Calculated properties

| crystal | space group | case | method | vacuum work function [eV] |
|---|---|---|---|---|
| Al$_2$CoNi | P4/mmm | (110) facet, 8.0 Å slab | DFT (LDA) | 4.93 |